Computed values

At the DFT (r2SCAN) level, a (001)-oriented surface of SnP$_{2}$ (space group P-42$_{1}$m, tetragonal) shows a surface energy σ of 0.13 J/m^2.

At the DFT (r2SCAN) level, a (001)-oriented surface of Mn$_{2}$B$_{2}$H (space group I4$_{1}$/amd, tetragonal) shows a surface energy σ of 1.41 J/m^2.

According to DFT-PBEsol, a (0001)-oriented surface of Mg$_{2}$Rh$_{3}$Sb (space group R-3m, rhombohedral) has a surface energy σ of 1.43 J/m^2.

At the DFT (r2SCAN) level, a (10-11)-oriented surface of BaAg$_{2}$ (space group P6/mmm, hexagonal) shows a surface energy σ of 0.52 J/m^2.

According to DFT (r2SCAN), a (001)-oriented surface of RuBe$_{3}$ (space group I4/mmm, tetragonal) has a surface energy σ of 2.54 J/m^2.

According to r2SCAN+rVV10, a (221)-oriented surface of (S$_{4}$)(S$_{6}$)(As$_{4}$O$_{6}$)$_{2}$ (space group Cm, monoclinic) has a surface energy σ of 0.13 J/m^2.

At the DFT (r2SCAN) level, the (101) surface of Mg2SnGeSb4 (space group I-4) shows a surface energy σ of 0.52 J/m^2.

According to r2SCAN+rVV10, the (021) surface of CsCu2Br3 (space group Cmcm) has a surface energy σ of 0.29 J/m^2.

At the DFT (r2SCAN) level, a (011)-oriented surface of InPb$_{4}$Bi (space group Amm2, orthorhombic) shows a surface energy σ of 0.31 J/m^2.

At the r2SCAN+rVV10 level, a (20-1)-oriented surface of Cs$_{3}$BiTe$_{3}$ (space group C2/c, monoclinic) shows a surface energy σ of 0.23 J/m^2.

At the DFT (r2SCAN) level, the (010) surface of Pt5HgZn4 (space group Cmcm) shows a surface energy σ of 1.00 J/m^2.

According to DFT (r2SCAN), a (0001)-oriented surface of AgCd$_{3}$ (space group P-6m2, hexagonal) has a surface energy σ of 0.56 J/m^2.